First-principles data

bare Ir(111), surface Ir atom (bonded to 9 Ir, and to C and Mo of the adsorbate; 0.2 Å above the adsorbate-free surface's top heavy atom) beside reacted Mo(CO)6 (split into C4MoO4 (on Ir) and 2 × CO (on Ir)), coverage 0.98 per nm²
functional: PBEsol ΔSCF on r2SCAN+rVV10 geometries
remark: its lab check passed, but had no case like this; other products may be lower
Ir 4f7/2 core-level binding energy relative to EF (calibrated against one experimental peak): 60.64 eV
Ir 4f7/2 CLS relative to the substrate component: -0.17 eV